{"compound": "cubic Cu4InLi", "space_group": "F-43m, #216", "method": "r2SCAN meta-GGA", "remark": "without LO-TO splitting", "ω_max(Γ) [cm-1]": 315}
{"compound": "rhombohedral Ga3InAsSb3", "space_group": "R3m, #160", "method": "PET-OMat-S (machine-learned potential)", "remark": "without LO-TO splitting", "ω_max(Γ) [cm-1]": 235}
{"compound": "monoclinic Al3PAsSb", "space_group": "Cm, #8", "method": "HSE06 hybrid DFT", "remark": "without LO-TO splitting", "ω_max(Γ) [cm-1]": 425}
{"compound": "Ge2Sn3", "space_group": "Imma", "method": "DFT (PBEsol)", "remark": "without LO-TO splitting", "ω_max(Γ) [cm-1]": 226}